First-principles data

- a-Mo44B40N10W6: r²SCAN (remark: a learned potential made the glass; this method failed its lab check) total thermal conductivity at 300 K 5.00 W/mK, electronic thermal conductivity κ_e at T = 300 K 4.38 W/mK, vibrational thermal conductivity κ_vib (300 K) 0.62 W/mK
- amorphous Ti64Ni36 alloy: r²SCAN (remark: a learned potential made the glass; this method failed its lab check) total thermal conductivity at 300 K 4.45 W/mK, electronic thermal conductivity κ_e at T = 300 K 3.61 W/mK, vibrational thermal conductivity κ_vib (300 K) 0.84 W/mK
- amorphous Zr62B38 alloy: r²SCAN (remark: a learned potential made the glass; this method failed its lab check) total thermal conductivity at 300 K 4.14 W/mK, electronic thermal conductivity κ_e at T = 300 K 3.59 W/mK, vibrational thermal conductivity κ_vib (300 K) 0.55 W/mK
- amorphous Zr66Ta34: r²SCAN (remark: a learned potential made the glass; some cells are partly ordered; this method failed its lab check) total thermal conductivity at 300 K 5.87 W/mK, electronic thermal conductivity κ_e at T = 300 K 5.36 W/mK, vibrational thermal conductivity κ_vib (300 K) 0.52 W/mK
- amorphous Ni50Y50 alloy: r²SCAN (remark: a learned potential made the glass; this method failed its lab check) total thermal conductivity at 300 K 4.38 W/mK, electronic thermal conductivity κ_e at T = 300 K 3.88 W/mK, vibrational thermal conductivity κ_vib (300 K) 0.51 W/mK
- amorphous W35Ni25P25B15: r²SCAN (remark: a learned potential made the glass; this method failed its lab check) total thermal conductivity at 300 K 3.76 W/mK, electronic thermal conductivity κ_e at T = 300 K 3.31 W/mK, vibrational thermal conductivity κ_vib (300 K) 0.45 W/mK
- amorphous Ca55Mg45 alloy: r²SCAN (remark: a learned potential made the glass; this method failed its lab check) total thermal conductivity at 300 K 11.6 W/mK, electronic thermal conductivity κ_e at T = 300 K 11.2 W/mK, vibrational thermal conductivity κ_vib (300 K) 0.44 W/mK
- a-N50W36Si14: r²SCAN (remark: a learned potential made the glass; this method failed its lab check) total thermal conductivity at 300 K 1.35 W/mK, electronic thermal conductivity κ_e at T = 300 K 0.916 W/mK, vibrational thermal conductivity κ_vib (300 K) 0.44 W/mK
- amorphous Zr64Si36: r²SCAN (remark: a learned potential made the glass; this method failed its lab check) total thermal conductivity at 300 K 3.95 W/mK, electronic thermal conductivity κ_e at T = 300 K 3.45 W/mK, vibrational thermal conductivity κ_vib (300 K) 0.50 W/mK
- amorphous Ni57Zn43 alloy: r²SCAN (remark: a learned potential made the glass; some cells are partly ordered; this method failed its lab check) total thermal conductivity at 300 K 10.2 W/mK, electronic thermal conductivity κ_e at T = 300 K 9.35 W/mK, vibrational thermal conductivity κ_vib (300 K) 0.89 W/mK
- amorphous Si20W80 alloy: r²SCAN (remark: a learned potential made the glass; this method failed its lab check) total thermal conductivity at 300 K 5.04 W/mK, electronic thermal conductivity κ_e at T = 300 K 4.51 W/mK, vibrational thermal conductivity κ_vib (300 K) 0.53 W/mK